## an adlayer of atomic N on Al-terminated NiAl(100), 1.0 nm² cell
rev-vdW-DF2 results
remark: not checked against measurements
ΔE<sub>f</sub> per adsorbate at 1.0 nm^-2 vs. N<sub>2</sub>(g), mean: -1.51 eV
ΔE<sub>f</sub> per adsorbate at 4.0 nm^-2 vs. N<sub>2</sub>(g), mean: -1.57 eV